Calculated properties

Within rev-vdW-DF2, ScAlBi2O6 in #8 is found to have an electron effective mass of 0.92 electron masses.
Within r2SCAN meta-GGA, Ru3Sn2Si in #65 (remark: doubtful) is found to have a lowest optical phonon at the zone centre (negative if imaginary) of -40.55 cm⁻¹.
Within MN15-L, NbVCN in #187 is found to have a density of states within about 0.2 eV of the Fermi level of 0.406 states/eV per atom, a spin polarisation near the Fermi level of 3.04 % and a largest spin moment on one atom of 1.059 μB.
Y2AsTe in #166 was studied in PET-MAD-S 1.6 (machine-learned potential), where its elastic constant C44 equals 46.05 GPa, its Poisson's ratio (Hill average) equals 0.242, its longitudinal speed of sound in a polycrystal equals 4.336 km/s, its transverse speed of sound in a polycrystal equals 2.530 km/s and its elastic Debye temperature equals 278.1 K.